Computed values

Pd7Pb8 (P2/m) by PET-MAD-S 1.6 (machine-learned potential) → heat of formation -0.28 eV/atom
ordered MnClBr0.5I0.5 (Cm, #8), neutral Br on the I site, simulation box of 24 atoms by r2SCAN+rVV10 → average outward displacement of the defect's nearest neighbors -0.021 Å, maximum host-atom displacement Δr_max 0.024 Å
AlCa4Sc4Zn15 (R3m, #160) by WC (remark: doubtful: the average over energy may be far from the value at the Fermi level itself, and can even change the other way) → D(E) averaged from about 0.4 eV below to about 0.4 eV above E_F 0.580 states/eV per atom
MgNiO3 (Pnma), (001) surface, 9.7 Å film by DFT (r2SCAN) → surface energy 1.66 J m⁻²